Simulation summary

We ran DFT (PBEsol) on the (100) surface plane of β-AlGaO$_3$ [C2/m, monoclinic] (5.9 Å slab) (remark: doubtful: it includes the strain energy of another functional's geometry) and found that its surface energy per unit area is 0.9 J/m2.